When trigonal WSc2Ba3O9 (space group P-3m1, No. 164) is calculated with DD-r²SCANH with spin-orbit coupling, the offset of the lowest direct gap above the band gap computed with DD-r²SCANH is 0.07 eV.
We ran r²SCAN on E-phase NiTiSi and found that its compression modulus is 187 GPa.
We ran r²SCAN on a (310)-oriented cubic Al2Ni6Y3 surface (space group Im-3m, No. 229) (spin-unpolarized) and found that its surface formation energy is 1.7 J/m2.
We ran r²SCAN+rVV10 on Pb2Bi2Te5 (space group P-3m1) and found that its atomic volume is 35 Å³/atom.
When triclinic La2Ca3BaSb2O12 (space group P1, No. 1) is calculated with r²SCANh (remark: without LO-TO splitting), the highest phonon wavenumber at q = 0 (without LO–TO splitting) is 702 1/cm.
We ran r²SCAN+U on monoclinic VSiO3 (space group C2/c, No. 15) and found that its mean free path at which the normalized cumulative κph reaches 0.5 at 300 K in r²SCAN+U BTE calculations is 85.1 nm and its four-phonon scattering fraction for heat-carrying modes at 300 K from the Boltzmann transport equation with r2SCAN+U is 3.0 %.
When monoclinic TiAl4O8 (space group C2/m, No. 12) is calculated with Boltzmann equation in r²SCAN, the off-diagonal share of the lattice thermal conductivity at 300 K from r2SCAN Boltzmann transport is 3.59 %, the lattice thermal conductivity anisotropy ratio κ_max/κ_min at 300 K (BTE, r2SCAN) is 2.84, the 300 K lattice thermal conductivity (LTC) in the lowest-κ direction from r2SCAN Boltzmann transport calculations is 10.81 W m⁻¹ K⁻¹, the average phonon broadening relative to mode frequency at 300 K from the BTE with the r2SCAN functional is 1.34 % and the average lattice thermal conductivity at 300 K (r2SCAN) is 18.72 W m⁻¹ K⁻¹.
We ran r²SCAN on Ca3SnSe4 (space group R-3m) and found that its atomic volume is 27 Å³/atom.
When tetragonal Ir4TaMg3 (space group P4/mmm, No. 123) is calculated with r²SCAN, the ρ is 14.16 g/cm^3, the energy relative to competing phases is -30 meV/atom, the cohesion energy is 5.82 eV per atom and the density of states at the Fermi energy is 0.22 per eV per atom.
When orthorhombic Ga3Mg3Li (space group Cmcm, No. 63) is calculated with r²SCAN, the ρ is 3.58 g/cm^3, the energy relative to competing phases is 59 meV/atom, the cohesion energy is 2.34 eV per atom and the density of states at the Fermi energy is 0.32 per eV per atom.
When monoclinic SiTeS (space group C2/m, No. 12) is calculated with r²SCAN+rVV10, the calculated Kane parameter Ep for the transition across the lowest direct bandgap is 0.12 eV.
We ran HSE on MgGaAlTe4 (space group I-4) and found that its magnetic moment per atom is 0.0 μB per atom.